Compound & System & Functional & Remark & Result \\
\hline
bond cleavage in CH$_{3}$CH(CH$_{3}$)OH* yielding CH$_{3}$C(CH$_{3}$)OH* and H* on the (0001) facet of Ru after preadsorption of 1.9 C5H4Et per nm² & surface cell area 1.59 nm² & RPBE//rev-vdW-DF2 & any barrier to entering the layer is left out & E$_{TS}$ − E(gas-phase reactant) 1.76 eV \\
elementary step RhCl(CO)$_{2}$* → RhCl(CO)* + CO* on Rh(111) at an Cl precoverage of 6.0 nm⁻² & surface cell area 1.01 nm² & optB88-vdW//rev-vdW-DF2 & the same calculation in rev-vdW-DF2 missed its lab check on clean surfaces' barriers; any barrier to entering the layer is left out & E$_{TS}$ − E(gas-phase reactant) -1.90 eV \\
dissociation of adsorbed HCOOH into adsorbed HCOO and H on Mo(110) with 1.7 preadsorbed ethylbenzene molecules per nm² & 1.75 nm² cell, PhEt: ethylbenzene & RPBE//rev-vdW-DF2 & the search may have missed a lower arrangement of the layer; any barrier to entering the layer is left out & E$_{TS}$ − E(gas-phase reactant) 0.21 eV \\
the reaction N2H4* → NH2NH* + H* on Ir(111) precovered with 7.8 F per nm² & 1.03 nm² cell & r2SCAN+rVV10//rev-vdW-DF2 & the same calculation in rev-vdW-DF2 missed its lab check on clean surfaces' barriers; the barrier may be too high, as the path starts above the reactants' lowest state; any barrier to entering the layer is left out & E$_{TS}$ − E(gas-phase reactant) -2.38 eV \\
dissociation of adsorbed Al(CH$_{3}$)$_{3}$ into adsorbed Al(CH$_{3}$)$_{2}$ and CH$_{3}$ on Cu-precovered, Al-terminated θ-CuAl$_{2}$(001) (21.9 Cu/nm²) & surface cell area 1.46 nm² & r2SCAN+rVV10//rev-vdW-DF2 & the same calculation in rev-vdW-DF2 missed its lab check on clean surfaces' barriers; the layer has a lower arrangement that the search missed; the barrier may be too high, as the path starts above the reactants' lowest state; the surface itself rearranges; counts from the reactant's rearranged layer; the top may be too high, as its layer is in a higher form than the reactant's; the layer is metastable & E$_{TS}$ − E(gas-phase reactant) -1.93 eV; ΔE$_{TS}$ relative to the clean surface (gas-phase reference for both) -0.89 eV \\